First-principles data

Compound, Symmetry, Theory, Result
europium(II) titanate, I4/mcm, DFT-r2SCAN, Eu 5d orbital occupancy per atom 0.9; barycentre of the filled part of the Eu 5d band referenced to the Fermi energy -5.50 eV; Eu 4f orbital occupancy per atom 6.8; barycentre of the filled part of the Eu 4f band referenced to the Fermi energy -0.22 eV; Ti 3d orbital occupancy per atom 2.0; barycentre of the filled part of the Ti 3d band referenced to the Fermi energy -5.78 eV
NpCm2N4, Pbam, DFT-r2SCAN, "Cm 5f orbital occupancy per atom 7.1; ε_5f − E_VBM (Cm, occupied states) -2.49 eV; N 2p orbital occupancy per atom 3.8; centroid of the occupied N 2p PDOS (E_VBM = 0) -2.83 eV"
PbInCl3, R-3, r2SCAN+rVV10, Pb 6s orbital occupancy per atom 2.0; centroid of the occupied Pb 6s PDOS (E_VBM = 0) -7.09 eV; Pb 6p orbital occupancy per atom 1.2; In 5s orbital occupancy per atom 1.8; centroid of the occupied In 5s PDOS (E_VBM = 0) -2.27 eV; In 5p orbital occupancy per atom 0.9
Cs4PtP2, R-3m, r2SCAN+rVV10, Cs 5p orbital occupancy per atom 6.0; centroid of the occupied Cs 5p PDOS (E_VBM = 0) -9.68 eV; Pt 5d orbital occupancy per atom 9.0; centroid of the occupied Pt 5d PDOS (E_VBM = 0) -2.62 eV; P 3p orbital occupancy per atom 4.3; centroid of the occupied P 3p PDOS (E_VBM = 0) -1.49 eV
Fe19GaN5, P4/m, DFT-r2SCAN, N 2p orbital occupancy per atom 4.4; barycentre of the filled part of the N 2p band referenced to the Fermi energy -6.94 eV
ZrRh4Zn3, P4/mmm, DFT-r2SCAN, Zr 4d orbital occupancy per atom 3.0; barycentre of the filled part of the Zr 4d band referenced to the Fermi energy -2.95 eV; Rh 4d orbital occupancy per atom 8.6; barycentre of the filled part of the Rh 4d band referenced to the Fermi energy -2.26 eV; Zn 3d orbital occupancy per atom 10; barycentre of the filled part of the Zn 3d band referenced to the Fermi energy -6.84 eV
Ag3Te2Cl, P-1, r2SCAN+rVV10, Cl 3p orbital occupancy per atom 5.6; centroid of the occupied Cl 3p PDOS (E_VBM = 0) -4.19 eV
LaPdCuSn2, P21/m, DFT-r2SCAN, Cu 3d orbital occupancy per atom 9.7; barycentre of the filled part of the Cu 3d band referenced to the Fermi energy -3.17 eV; Sn 5s orbital occupancy per atom 1.4; barycentre of the filled part of the Sn 5s band referenced to the Fermi energy -7.64 eV; Sn 5p orbital occupancy per atom 2.9; barycentre of the filled part of the Sn 5p band referenced to the Fermi energy -2.84 eV
Cu2CoGeSe4, I-4, DFT-r2SCAN, Cu 3d orbital occupancy per atom 9.7; centroid of the occupied Cu 3d PDOS (E_VBM = 0) -2.07 eV; Co 3d orbital occupancy per atom 7.5; centroid of the occupied Co 3d PDOS (E_VBM = 0) -2.78 eV; Ge 4s orbital occupancy per atom 1.4; centroid of the occupied Ge 4s PDOS (E_VBM = 0) -9.90 eV
V12GaAs3, Pmmm, DFT-r2SCAN, V 3d orbital occupancy per atom 4.1; barycentre of the filled part of the V 3d band referenced to the Fermi energy -1.48 eV; Ga 4s orbital occupancy per atom 1.2; barycentre of the filled part of the Ga 4s band referenced to the Fermi energy -7.30 eV; Ga 4p orbital occupancy per atom 2.8; barycentre of the filled part of the Ga 4p band referenced to the Fermi energy -2.66 eV
K2TlNbBr8, P-1, r2SCAN+rVV10, K 3p orbital occupancy per atom 6.0; centroid of the occupied K 3p PDOS (E_VBM = 0) -12.49 eV; Tl 6s orbital occupancy per atom 1.9; centroid of the occupied Tl 6s PDOS (E_VBM = 0) -3.88 eV; Tl 6p orbital occupancy per atom 0.8; Nb 4d orbital occupancy per atom 3.6
Ba2Ag5Ga3, P-4m2, DFT-r2SCAN, Ga 4p orbital occupancy per atom 2.5; barycentre of the filled part of the Ga 4p band referenced to the Fermi energy -2.61 eV
K2LiSnCl5, Cmc21, r2SCAN+rVV10, K 3p orbital occupancy per atom 6.0; centroid of the occupied K 3p PDOS (E_VBM = 0) -12.10 eV; Sn 5s orbital occupancy per atom 1.9; centroid of the occupied Sn 5s PDOS (E_VBM = 0) -4.49 eV; Sn 5p orbital occupancy per atom 1.4; Cl 3p orbital occupancy per atom 5.6
YSc2RhAl3Si2, Amm2, DFT-r2SCAN, Y 4d orbital occupancy per atom 2.3; barycentre of the filled part of the Y 4d band referenced to the Fermi energy -2.85 eV; Sc 3d orbital occupancy per atom 1.8; barycentre of the filled part of the Sc 3d band referenced to the Fermi energy -2.27 eV; Rh 4d orbital occupancy per atom 8.4; barycentre of the filled part of the Rh 4d band referenced to the Fermi energy -3.13 eV
Ba2Pd7ZnP3, I-4m2, DFT-r2SCAN, P 3p orbital occupancy per atom 3.9; barycentre of the filled part of the P 3p band referenced to the Fermi energy -3.35 eV
Mn(OH)Br, P6_3mc, r2SCAN+U+rVV10, Br 4p orbital occupancy per atom 5.6; centroid of the occupied Br 4p PDOS (E_VBM = 0) -2.43 eV
CaBiTi(PO4)3, R3c, DFT-r2SCAN, Bi 6s orbital occupancy per atom 1.8; centroid of the occupied Bi 6s PDOS (E_VBM = 0) -7.56 eV; Bi 6p orbital occupancy per atom 1.2; centroid of the occupied Bi 6p PDOS (E_VBM = 0) -5.12 eV; Ti 3d orbital occupancy per atom 1.9; centroid of the occupied Ti 3d PDOS (E_VBM = 0) -4.62 eV
Y5IrTe4, I4/mmm, r2SCAN+rVV10, Y 4d orbital occupancy per atom 2.1; barycentre of the filled part of the Y 4d band referenced to the Fermi energy -3.01 eV; Ir 5d orbital occupancy per atom 8.1; barycentre of the filled part of the Ir 5d band referenced to the Fermi energy -2.71 eV; Te 5s orbital occupancy per atom 1.6; barycentre of the filled part of the Te 5s band referenced to the Fermi energy -12.45 eV
Mg2Pt5Cu, I4/mmm, DFT-r2SCAN, Pt 5d orbital occupancy per atom 9.1; barycentre of the filled part of the Pt 5d band referenced to the Fermi energy -3.23 eV; Cu 3d orbital occupancy per atom 9.8; barycentre of the filled part of the Cu 3d band referenced to the Fermi energy -2.18 eV
NiInHfS3, P-1, DFT-r2SCAN, S 3p orbital occupancy per atom 4.6; barycentre of the filled part of the S 3p band referenced to the Fermi energy -3.92 eV
VSeI, I-4m2, r2SCAN+rVV10, V 3d orbital occupancy per atom 3.7; centroid of the occupied V 3d PDOS (E_VBM = 0) -1.68 eV; Se 4p orbital occupancy per atom 4.5; centroid of the occupied Se 4p PDOS (E_VBM = 0) -2.82 eV; I 5p orbital occupancy per atom 5.3; centroid of the occupied I 5p PDOS (E_VBM = 0) -3.10 eV
Cs4K3NaBr8, R-3m, r2SCAN+rVV10, Cs 5p orbital occupancy per atom 6.0; centroid of the occupied Cs 5p PDOS (E_VBM = 0) -6.44 eV; K 3p orbital occupancy per atom 6.0; centroid of the occupied K 3p PDOS (E_VBM = 0) -11.40 eV; Br 4p orbital occupancy per atom 5.8; centroid of the occupied Br 4p PDOS (E_VBM = 0) -0.45 eV
SrAg8Zn4, I4/mmm, DFT-r2SCAN, Ag 4d orbital occupancy per atom 9.9; barycentre of the filled part of the Ag 4d band referenced to the Fermi energy -5.04 eV; Zn 3d orbital occupancy per atom 10; barycentre of the filled part of the Zn 3d band referenced to the Fermi energy -7.68 eV
Y3Rh4In4, Immm, DFT-r2SCAN, In 5p orbital occupancy per atom 2.1; barycentre of the filled part of the In 5p band referenced to the Fermi energy -3.02 eV